DFT results

perovskite CaTiO3 with 1 Si for Ti in 8 formula units, stress-free, space group P-1 / r2SCAN+rVV10 (remark: not checked against measurements) / average length of the bonds to calcium 2.473 Å / smallest nearest-neighbor distance around Ca 2.315 Å / effective co-ordination number of calcium 8 / maximum displacement of calcium atoms from their ideal sites 0.23 Å / average length of the bonds to titanium 1.946 Å / smallest nearest-neighbor distance around Ti 1.921 Å
perovskite (CaTiO₃)_8 cell with Al occupying 1 and Nb occupying 1 of the Ti positions, most stable configuration found, cell and ions fully relaxed, P1̄ symmetry / r2SCAN+rVV10 (remark: not checked against measurements) / average length of the bonds to calcium 2.472 Å / smallest nearest-neighbor distance around Ca 2.323 Å / effective co-ordination number of calcium 7.8 / maximum displacement of calcium atoms from their ideal sites 0.30 Å / average length of the bonds to titanium 1.952 Å / smallest nearest-neighbor distance around Ti 1.934 Å
Ruddlesden-Popper phase Ca₂TiO₄, stress-free, space group Pbca / r2SCAN+rVV10 (remark: not checked against measurements) / average length of the bonds to calcium 2.409 Å / smallest nearest-neighbor distance around Ca 2.263 Å / effective co-ordination number of calcium 6 / maximum displacement of calcium atoms from their ideal sites 0.18 Å / average length of the bonds to titanium 1.947 Å / smallest nearest-neighbor distance around Ti 1.937 Å
perovskite compound CaHfO₃, (001) epilayer with -3% biaxial strain, sp. gr. P21/m / r2SCAN+rVV10 (remark: not checked against measurements) / average length of the bonds to calcium 2.397 Å / smallest nearest-neighbor distance around Ca 2.262 Å / effective co-ordination number of calcium 6.4 / maximum displacement of calcium atoms from their ideal sites 0.32 Å / average length of the bonds to hafnium 2.058 Å / smallest nearest-neighbor distance around Hf 2.034 Å
Ruddlesden-Popper phase Ca₂SnO₄, stress-free, space group Pbca / r2SCAN+rVV10 (remark: not checked against measurements) / average length of the bonds to calcium 2.355 Å / smallest nearest-neighbor distance around Ca 2.246 Å / effective co-ordination number of calcium 5.4 / maximum displacement of calcium atoms from their ideal sites 0.37 Å / average length of the bonds to tin 2.071 Å / smallest nearest-neighbor distance around Sn 2.040 Å
defect-pyrochlore-type CaZrO₃, stress-free, space group Fd-3m / r2SCAN+rVV10 (remark: not checked against measurements; the defect-pyrochlore cell is probably only metastable; the defect-pyrochlore cell's phonons weren't tested) / average length of the bonds to calcium 2.465 Å / effective co-ordination number of calcium 6 / average length of the bonds to zirconium 2.095 Å / effective co-ordination number of zirconium 6
perovskite compound CaTiO₃, (001) film clamped to the lattice of SrMoO3, space group Pmn21 / r2SCAN+rVV10 (remark: not checked against measurements) / average length of the bonds to calcium 2.497 Å / smallest nearest-neighbor distance around Ca 2.299 Å / effective co-ordination number of calcium 7.6 / maximum displacement of calcium atoms from their ideal sites 0.32 Å / average length of the bonds to titanium 1.924 Å / smallest nearest-neighbor distance around Ti 1.857 Å